Calculated properties

crystal	system	method	remark	log10 of the Eyring rate per bond in s⁻¹ (80 °C, 1 mol/L of etchant)	log10 of the Eyring rate per bond in s⁻¹ (160 °C, 1 mol/L of etchant)
H$_{3}$PO$_{4}$-induced splitting of ScF$_{2}$(H$_{2}$O)-NHSc(OH)$_{2}$(H$_{2}$O) (ScN model cluster) at its Sc–N bond under aqueous conditions	3 extra explicit H2O, [etchant] = 1 M, incoming ligand coordinates to the metal first	ωB97M-V/C-PCM//B3LYP-D4	this method missed its lab check; the change with temperature is unreliable; the metal has fewer neighbors than in many solids, so may react far more easily than its film; the metal may hold too few waters; ωB97M-V's barriers on metals are below measured ones; forms with a further bridge, which can be much lower, were left out	2.8	4.5